DFT results

formula, symmetry, case, method, remark, result
gas-phase reaction AlBrI2 → AlI2 + Br, -, -, ωB97M-V//PBE0-D3(BJ), not checked against measurements, reaction enthalpy at 298 K 395.3 kJ/mol
P21/c monoclinic HfO2 with cation-site Al (12.5%) and anion-site F (6.25%), -, "no applied stress, one SQS realization with cell contents Hf28Al4O60F4", r²SCAN+rVV10, not checked against measurements, Hill bulk modulus 214 GPa; Hill shear modulus 92 GPa
silicon (100) surface in the 2×1 reconstruction with one hydrogen atom bonded to each dimer atom, -, "Mg atom (in C5H5Mg; bonded to 5 C, and to Si of the surface) of the adsorbed product of the step Si-H* + MgCp2 → Si-Mg(C5H5)* + CpH, surface coverage 0.85 nm⁻²", HSE06 ΔSCF on r²SCAN+rVV10 geometries, "its lab check passed, but had no case like this; its calibration, in a metal, may not carry over; the product may have lower forms", "core-level Mg 2p3/2 binding energy (from the vacuum level of the adsorbate-free surface, calibrated to one measured line) 55.41 eV"
fivefold site of ScF3(100), -, "ligand transfer F* + AlCl(CH3)2 → Cl* + AlF(CH3)2, which hands Cl to a top Sc atom (originally bonded to 5 F), A = 1.62 nm² per surface cell", RPBE//r²SCAN+rVV10, r2SCAN+rVV10 missed its lab check on barriers; a lower path may exist; no saddle was found, activation barrier (from the adsorbed state) 1.01 eV
SrAu3Al2, Pnma, "r2SCAN structure, axes b < c < a", GGA-PBEsol, -, ballistic conductance per area (across the (111) plane) 0.361 ×10¹⁵ S/m²
dissociation of adsorbed CH3CH(CH3)NC(CH3)N into adsorbed CH3C(CH3)NC(CH3)N and H on the Co/Si-terminated CoSi(100) surface, -, -, optB88-vdW//rev-vdW-DF2, the same calculation in rev-vdW-DF2 missed its lab check, activation barrier from the adsorbed reactant 0.79 eV
the gas-phase reaction TaCl4(OtBu) → TaCl3(OtBu) + Cl, -, -, ωB97M-V//PBE0-D3(BJ), -, bond dissociation enthalpy at 298 K 373.3 kJ/mol; Gibbs energy of reaction at 298 K and 1 bar 328 kJ/mol; Gibbs energy of reaction at 500 K and 1 bar 297 kJ/mol; Gibbs energy of reaction at 700 K and 1 bar 266 kJ/mol
ZB indium phosphide, -, "Sb dopant on an In site (Sb_{In}), charge state 0, 1×10²⁰ defects per cm³", HSE06 (partly with r²SCAN force constants) + T-matrix and Boltzmann transport, "the same calculation in r2SCAN missed its lab check; from a small supercell, whose images affect the defect strongly; the force constants are rough", lattice thermal conductivity at 300 K (free paths limited by boundaries to 20 nm) 3.63 W/(m K); lattice thermal conductivity at 300 K (free paths limited by boundaries to 100 nm) 7.30 W/(m K); lattice thermal conductivity at 300 K (free paths limited by boundaries to 1000 nm) 12.0 W/(m K)
"Rh(CH2CHCH)(CO)2* → Rh(CO)2* + CH2CHCH* on Si-terminated RhSi(011) (MnP-type, b < a < c)", -, -, rev-vdW-DF2, this method puts whole depositions too far uphill, reaction energy (each species adsorbed separately) -0.32 eV
surface reaction SiH2N(CH3)2_ads → N(CH3)2_ads + SiH2_ads over Mo(111), -, -, r²SCAN+rVV10//rev-vdW-DF2, not checked against measurements, reaction energy (each species adsorbed separately) -0.13 eV
nitrogen on the oxygen site with added hydrogen near the interface of a-HfO2 on a-InGaZn4O7, -, 6.7 angstroms inside the InGaZn4O7 (amorphous) from interface 1, r²SCAN, one site in one model; the passivant doesn't stay bonded at the defect; its depth differs with its charge; this method missed its lab check, O-H bond length (charge state +3) 1.014 Å; harmonic O-H stretch wavenumber (charge state +3) 2731 cm-1; harmonic O-D stretch wavenumber (charge state +3) 1988 cm-1; anharmonic O-D stretch wavenumber (charge state +3) 1683 cm-1
the reaction Ir(CH2CHCHCH2)Cp(g) → Ir(s) + 25/4 C(s) + 11/4 CH4(g), -, -, optB88-vdW//rev-vdW-DF2, "this method missed its lab check, putting depositions too far uphill", electronic reaction energy -5.38 eV; reaction free energy with each gas at 1 bar (200 °C) -6.36 eV; reaction free energy with each gas at 1 bar (300 °C) -6.55 eV; reaction free energy with each gas at 1 bar (400 °C) -6.72 eV